[r²SCAN+rVV10] Mo2AlTlO8 (P-3m1), neutral vacancy on the Mo sublattice, 36-atom simulation cell: net spin magnetisation per cell = 6 μ_B, maximum spin magnetic moment on a single atom = 1.671 μ_B